First-principles data

Within r²SCAN+rVV10, PrOs$_{2}$(331) [Fd-3m, No. 227] (remark: perhaps lowered by a distortion) is found to have a surface energy of 1.99 J/m2. Within r²SCAN, the (10-13) surface of YZrB4 [P6/mmm] is found to have a surface energy of 2.61 J/m2. The (101) surface of HfNbO3N [P21] was studied in r²SCAN, where its surface energy equals 1.58 J/m2. TaCoPtZn(111) [F-43m, No. 216] was studied in r²SCAN, where its surface energy equals 2.39 J/m2.